{"formula": "Ba2 Ce2 O5", "sg": "C2/m", "xc": "r2SCAN+U shifted to the HSE06 gap", "long-wavelength refractive index": 1.95, "high-frequency relative permittivity": 3.82, "index of refraction n for 589 nm light": 2.03, "long-wavelength birefringence": 0.027, "589 nm birefringence": 0.076, "direct absorption onset at α = 1 μm⁻¹ [eV]": 2.27}